formula & case & functional & remark & binding energy (positive if bound) relative to interstitial H 8.3 Å into the Si (Fermi level at mid-gap of Si) [eV] & binding energy (positive if bound) relative to interstitial H 8.3 Å into the Si (Fermi level at the CBM of Si) [eV] \\
\hline
regular Si-Si bond site with hydrogen added near the interface between SiO2 and a (001)-oriented Si substrate (model 3) & 1.6 Å deep in Si, measured from interface 1 & r2SCAN meta-GGA & one site in one model; the passivant doesn't stay bonded at the defect; the defect moves or rebonds away from this site; not checked against measurements & 1.00 & 0.94 \\